Computed values

CH2C(CH)CH2* → CH2C(C)CH2* + H* step on a η2-CuAl(001) slab with Al/Cu termination, Miller indices referred to axes b < c < a by r2SCAN+rVV10//rev-vdW-DF2 (remark: not checked against measurements) → reaction energy (each species adsorbed separately) 0.73 eV
loss of the CH3C(O)CHC(CH2)O ligand from adsorbed Cu(CH3C(O)CHC(CH2)O), leaving Cu* and CH3C(O)CHC(CH2)O* on Al/Cu-terminated θ-CuAl2(101) by optB88-vdW//rev-vdW-DF2 (remark: this method puts whole depositions too far uphill) → reaction energy (each species adsorbed separately) -0.31 eV
the reaction ZrCl4* + H* → ZrCl3* + HCl* on Al-terminated D023-ZrAl3(110) by optB88-vdW//rev-vdW-DF2 (remark: this method puts whole depositions too far uphill) → reaction energy (each species adsorbed separately) 2.37 eV
CHC* → C2* + H* on Ru(10-15) precovered with 8.9 O/nm², simulation cell of 1.35 nm² in the surface plane by r2SCAN+rVV10//rev-vdW-DF2 (remark: not checked against measurements; the layer rearranges into a higher form than its reference, and a lower one may exist; the search may have missed a lower arrangement of the layer) → reaction energy (each species adsorbed separately) 0.64 eV